{"compound": "SrZrTe6", "system": "sheet, +1.5% biaxial strain in its plane", "method": "AM05", "density of states within about 0.2 eV of the Fermi energy [states/eV per atom]": 0.421}
{"compound": "B2 HfCo", "space_group": "Pm-3m", "method": "WC", "remark": "not the ground state; doubtful", "density of states within about 0.2 eV of the Fermi energy [states/eV per atom]": 0.871, "spin polarisation near the Fermi level [%]": -1.23, "maximum site-projected spin moment [μ_B]": 0.858}
{"compound": "cubic SrNbO3", "method": "DFT (PBE)", "density of states within about 0.2 eV of the Fermi energy [states/eV per atom]": 0.234}
{"compound": "intermetallic LuYZrTa", "space_group": "Pmm2", "system": "under biaxial strain of -2.25% in the (001) plane, other dimensions fixed", "method": "DFT (PBEsol)", "density of states within about 0.2 eV of the Fermi energy [states/eV per atom]": 0.968, "average Fermi velocity [10⁵ m/s]": 2.663, "E_strained − E_unstrained [meV atom⁻¹]": 15.87, "average of the two in-plane principal stresses (tension taken as positive) [GPa]": -4.697}
{"compound": "IrCoNiSi6 (iridium cobalt nickel silicide)", "space_group": "I4mm", "method": "r2SCAN meta-GGA", "density of states within about 0.2 eV of the Fermi energy [states/eV per atom]": 0.286}
{"compound": "intermetallic CoCuAl", "space_group": "P3m1", "method": "DFT (PBE)", "density of states within about 0.2 eV of the Fermi energy [states/eV per atom]": 0.835, "average Fermi velocity [10⁵ m/s]": 2.600, "spin polarisation near the Fermi level [%]": -47.51, "maximum site-projected spin moment [μ_B]": 1.029}
{"compound": "GaVS2Se2", "space_group": "Pm", "method": "PBE+D3(BJ)", "density of states within about 0.2 eV of the Fermi energy [states/eV per atom]": 0.483, "spin polarisation near the Fermi level [%]": 17.33}
{"compound": "BiCrS2Br2", "space_group": "Pmm2", "method": "rev-vdW-DF2", "density of states within about 0.2 eV of the Fermi energy [states/eV per atom]": 0.245, "spin polarisation near the Fermi level [%]": 99.96, "maximum site-projected spin moment [μ_B]": 2.977}
{"compound": "CdSiCS", "space_group": "P3m1", "method": "BLYP", "density of states within about 0.2 eV of the Fermi energy [states/eV per atom]": 0.426, "average Fermi velocity [10⁵ m/s]": 2.837}
{"compound": "Sr2FeNbO6 (strontium iron niobium oxide)", "space_group": "P4/mmm", "method": "DFT (PBE)", "density of states within about 0.2 eV of the Fermi energy [states/eV per atom]": 0.269, "spin polarisation near the Fermi level [%]": -43.00, "maximum site-projected spin moment [μ_B]": 3.311}
{"compound": "Mo5Ag2", "space_group": "Fmmm", "method": "TPSS", "density of states within about 0.2 eV of the Fermi energy [states/eV per atom]": 0.699}
{"compound": "LiCdH2 (lithium cadmium hydride)", "space_group": "P4/mmm", "system": "P = 2.5 GPa", "method": "DFT-LDA", "density of states within about 0.2 eV of the Fermi energy [states/eV per atom]": 0.158, "average Fermi velocity [10⁵ m/s]": 9.764}
{"compound": "HfZrTi2Si4", "space_group": "Pm", "system": "+3% uniaxial strain along [001], other dimensions held", "method": "DFT (PBE)", "density of states within about 0.2 eV of the Fermi energy [states/eV per atom]": 0.328, "E_strained − E_unstrained [meV atom⁻¹]": 9.392, "tension-positive uniaxial stress [GPa]": 6.113}
{"compound": "PbCaNb2O6 (lead calcium niobium oxide)", "space_group": "P4/mmm", "method": "r2SCAN meta-GGA", "density of states within about 0.2 eV of the Fermi energy [states/eV per atom]": 0.320}
{"compound": "YC2 (yttrium carbide)", "space_group": "P6/mmm", "method": "LDA+SOC", "density of states within about 0.2 eV of the Fermi energy [states/eV per atom]": 0.396, "average Fermi velocity [10⁵ m/s]": 6.579}
{"compound": "Sn2AsI", "space_group": "Pmc2_1", "system": "-1.6% uniaxial deformation along [001]", "method": "DFT-LDA", "density of states within about 0.2 eV of the Fermi energy [states/eV per atom]": 0.226}